{"compound": "Hf₃NbSi₆As₂", "space_group": "C2/m, #12", "method": "r2SCAN", "volume per atom [Å^3/atom]": 16.6}
{"compound": "CsY₃Ge₅", "space_group": "Cmcm, #63", "method": "PBEsol", "volume per atom [Å^3/atom]": 26.2}
{"compound": "Cu₉O₄", "space_group": "R3̄m, #166", "method": "r2SCAN", "volume per atom [Å^3/atom]": 12.5}
{"compound": "HfW₂O₈", "space_group": "C2/m, #12", "method": "r2SCAN", "volume per atom [Å^3/atom]": 15.7}
{"compound": "Mg₁₁Al₆Ti₆O₃₂", "space_group": "R3̄m, #166", "method": "r²SCANh", "volume per atom [Å^3/atom]": 10.3}
{"compound": "SrWO₄", "space_group": "P2₁/c, #14", "method": "r²SCAN+rVV10", "volume per atom [Å^3/atom]": 15.3}
{"compound": "Ti₃SnC", "space_group": "Pm3̄m, #221", "method": "r2SCAN", "volume per atom [Å^3/atom]": 15.2}
{"compound": "Ta₃Nb₂O₁₁F₂", "space_group": "Amm2, #38", "method": "r²SCAN+D4", "volume per atom [Å^3/atom]": 13.2}